Simulation summary

At the LDA (VWN) level, a two-dimensional crystal of ordered SnSe0.75S1.25 (remark: doubtful: it includes the strain energy of another functional's geometry) shows a mixing enthalpy ΔH_mix with respect to SnS2 and SnSe2 in the same 2D structure of 5.416 meV per atom.

According to r2SCAN, a neutral phosphorus interstitial (P(i)) in In2BPAs2 [Imm2] (30-atom cell) has a largest displacement magnitude among host-lattice atoms of 1.005 Å.

According to r2SCAN+rVV10, the (010) face of Ta5Co [Cmmm] (6.6 Å film) has a D(E) averaged from about 0.2 eV below to about 0.2 eV above EF of 1.014 states/eV per atom.

At the HSE06 level, NbRhPtPd [I-4m2] shows a compression modulus of 260 GPa.

At the HSE06+D3(BJ) level, VMo2NbSe8 [P-6m2] shows a maximum atom-resolved spin moment of 1.192 Bohr magnetons.

At the r2SCAN level, Pd4NiAl5 [P4/mmm] shows a D(E) averaged from about 0.2 eV below to about 0.2 eV above EF of 0.311 states/eV per atom.

According to N12, a neutral oxygen interstitial defect (O(i)) in AgCuF6 [P312] (24-atom cell, from the pure elements) (remark: doubtful: it includes the strain energy of another functional's geometry) has an energy of formation of 2.34 eV.

According to HSE06, Ba3Fe2ZnO9 [P-3m1] has a maximum atom-resolved spin moment of 3.159 Bohr magnetons.

According to PBEsol, sulfur-site germanium (Ge(S)) (site 3 of 3) in enargite-type Cu3SbS4 (1 in 16) has a D(E) averaged from about 0.4 eV below to about 0.4 eV above EF of 0.390 states/eV per atom.

At the HSE06 level, the (001) face of Ba2NbN3 [C2/c] (13.1 Å film) shows a surface energy per unit area of 0.67 J m⁻².

At the r2SCAN-L level, tellurium-site sulfur (S(Te)) (site 2 of 2) in Pt3Se4Te2 [R3] (1 in 8) (remark: doubtful: it includes the strain energy of another functional's geometry) shows a substitutional energy of -0.04 eV.

According to r2SCAN, neutral molybdenum on the tantalum site (Mo(Ta)) in TaNb2W4Mo [Pmmm] (32-atom cell) has a D(E) averaged from about 0.4 eV below to about 0.4 eV above EF of 0.482 states/eV per atom.

According to HSEsol, the (100) face of BaHAt [P4/nmm] (9.4 Å film) has a theoretical minimum direct band gap of 3.687 eV.

At the SevenNet-l3i5 (machine-learned potential) level, the (10-10) face of Ca3PdIn3Sn2 [P-62m] (6.5 Å film) shows a surface energy per unit area of 0.53 J m⁻².

According to HSE06, MnSnS4 [P2/m] has a D(E) averaged from about 0.2 eV below to about 0.2 eV above EF of 0.041 states/eV per atom, a spin polarization near the Fermi level of 36.48 % and a maximum atom-resolved spin moment of 3.584 Bohr magnetons.

At the r2SCAN level, the (100) face of ThRh2B2C [I4/mmm] (7.7 Å film) shows a D(E) averaged from about 0.2 eV below to about 0.2 eV above EF of 0.358 states/eV per atom.

According to GW (G₀W₀@PBEsol), Ca2MgO3 [Immm] has a theoretical minimum direct band gap of 5.885 eV.

At the rev-vdW-DF2 level, the (100) face of CaAu2GaAl [P4/nmm] (6.5 Å film) shows a theoretical energy gap of 0.00 eV.

According to HSE06, a neutral Al vacancy in Ag6InAl [P4/mmm] (32-atom cell) has a D(E) averaged from about 0.4 eV below to about 0.4 eV above EF of 0.271 states/eV per atom.

According to PET-OMAD-S (machine-learned potential), ScZrRuGa [P4mm] has a cell volume per atom of 17.3 Å3/atom.

According to r2SCAN, Hf2FeCo3Ni3 [P1] has a magnetization M of 0.80 Bohr magnetons per atom.

At the MACE-MPA-0+D3(BJ) (machine-learned potential) level, zinc-site rhodium (Rh(Zn)) in chalcopyrite ZnSnP2 (1 in 10) shows a substitutional energy of 0.38 eV.

At the LDA level, the (100) face of PdNi4 [C2/m] (7.2 Å film) shows a WF of 4.89 eV.

According to r2SCAN, the (11-20) face of MgS2 [R-3m] (5.9 Å film) has a surface energy per unit area of 0.71 J m⁻².

According to r2SCAN, the (110) face of SrWO4 [Cmc21] (3.7 Å film) has an EA of 1.40 eV.

According to PET-OMat-S+D3(BJ) (machine-learned potential), nitrogen-site silicon (Si(N)) (next to 4 In and 2 Sc) in YSc2In3N6 [Pmmm] (1 in 24) has a substitutional energy of 4.63 eV.

According to rSCAN, Hf2MoPb [P4/mmm] has a D(E) averaged from about 0.4 eV below to about 0.4 eV above EF of 0.461 states/eV per atom.

At the PBEsol+U level, magnesium-site gallium (Ga(Mg)) (4-fold site) in Mg3Nb6O11 [P-3m1] (1 in 6) shows a theoretical E_LUMO − E_HOMO of 0.000 eV.

According to PBEsol, the (10-10) face of CaSbF6 [R-3] (8.7 Å film) has a WF of 6.01 eV.

According to r2SCAN, Cd substituting for In in Mg5PdIn [P4/mmm] (1 in 4) has a D(E) averaged from about 0.4 eV below to about 0.4 eV above EF of 0.347 states/eV per atom.

According to LDA, gold-site ruthenium (Ru(Au)) in purple plague (AuAl2) (1 in 8) (remark: doubtful: it includes the strain energy of another functional's geometry) has a substitutional energy of 0.48 eV.

According to PBEsol, the (11-20) surface of Ir2CoPt [R3m] (6.7 Å film) has a magnetization M of 0.53 Bohr magnetons per atom.